Hf₃ZnCo₂Ga₃ in P-6 | PET-OMat-S (machine-learned potential) (remark: doubtful: the cell and its end members may not have kept one structure) | E_mix (ref. HfCoGa and HfZnGa, both P-62m) -36.84 meV atom⁻¹